Computed values

When AgPbBiFe2S6 in Imm2 is calculated with r²SCAN linear response, Monte Carlo, the Néel temperature by linear response is 634 K.

We ran r²SCAN linear response, Monte Carlo on perovskite potassium nickel trifluoride in Pm-3m (transition: Néel) and found that its Néel temperature by linear response is 294 K. In the lab, KNiF3 (Pm-3m) shows a Néel temperature of 246 K (perovskite, single crystal).

When AgFeSe2 in Pna21 (transition: Néel) is calculated with PBE+U linear response, Monte Carlo, the Néel temperature by linear response is 655 K.

When NiAs-type MnSe in P63/mmc (transition: Néel) is calculated with PBE+U linear response, Monte Carlo, the Néel temperature by linear response is 280 K. Experiment gives MnSe (NaCl type, Fm-3m) a Néel temperature of 150 K (electrical measurements).